First-principles data

compound	system	theory	remark	segregation energy from a substitutional site in bulk W (negative if bound) (most stable site) [eV]
Mo solute at the Σ5(210)[001] STGB in bcc W	A = 0.90 nm² per solute	PBEsol	the same calculation in r2SCAN missed its lab check	-0.21